Calculated properties

PBEsol run on Ti10FeCo (I4/mmm) finished: volume = 15 Å³/atom
SevenNet-0 (machine-learned potential) run on BaSiN2O8 (C2/m) finished: volume = 11 Å³/atom